Simulation summary

Task: estimate the r²SCAN result for N on Te's site in Zn3BeTe4 (space group P-43m).
Answer: formation energy of the defect with the Fermi level at mid-gap, under growth conditions that favour it 2.79 eV